First-principles data

C$_{16}$H$_{10}$ZnN$_4$O$_2$ (P-1, triclinic), at 6 GPa | PBE0 | theoretical smallest direct gap: 3.841 eV
MoReIrGe (F-43m, cubic) | PBEsol+SOC | theoretical E$_g$: 0.00 eV